GeSb2STe3 in R3m; vdW-DF-cx; formation energy per atom: -0.2 eV atom⁻¹
HfTi2N3 in P-3m1; AM05 (remark: doubtful: it includes the strain energy of another functional's geometry); formation energy per atom: -2.0 eV atom⁻¹
TaW2MoS8 in P1; r²SCAN+rVV10 (remark: doubtful: it includes the strain energy of another functional's geometry); formation energy per atom: -1.1 eV atom⁻¹
Li3AgAuF5 in Imm2; r2SCAN meta-GGA (remark: doubtful: it includes the strain energy of another functional's geometry); formation energy per atom: -2.2 eV atom⁻¹
Si2GeS6 in C2; DFT (PBEsol); formation energy per atom: -0.5 eV atom⁻¹
W2Mo2STe7 in Pm, 2D slab, thickness 1 layer; PBE+D3(BJ); formation energy per atom: -0.2 eV atom⁻¹
Sn2Ge2Se5S3, 2D slab; LAK (remark: doubtful: it includes the strain energy of another functional's geometry); formation energy per atom: -0.2 eV atom⁻¹
YLuAl2O6 in R3; DFT (PBEsol); formation energy per atom: -3.2 eV atom⁻¹
LiAg2 in P-3m1; RPBE; formation energy per atom: -0.1 eV atom⁻¹
wulfenite (PbMoO4) in I41/a; DFT (PBE) (remark: doubtful: it includes the strain energy of another functional's geometry); formation energy per atom: -1.9 eV atom⁻¹; vs expt.: formation enthalpy -1053.1 kJ/mol (tetragonal, 298 K)
Ta3Mo3N4 in P4mm; DFT (PBE); formation energy per atom: -0.7 eV atom⁻¹
As2SSeBrCl in Pm; PBE+D3(BJ); formation energy per atom: -0.4 eV atom⁻¹